With r2SCAN+rVV10, we obtain for RbKMnS3 in P-1, triclinic an average volume of rubidium atoms by Bader partitioning of 28.2 Å3, an average volume of potassium atoms by Bader partitioning of 21.3 Å3, an average volume of manganese atoms by Bader partitioning of 11.2 Å3 and an average volume of sulfur atoms by Bader partitioning of 34.8 Å3. With r2SCAN+rVV10, we obtain for La5Ge2Te2 in Cmce, orthorhombic an average volume of lanthanum atoms by Bader partitioning of 25.5 Å3, an average volume of germanium atoms by Bader partitioning of 32.6 Å3 and an average volume of tellurium atoms by Bader partitioning of 42.8 Å3.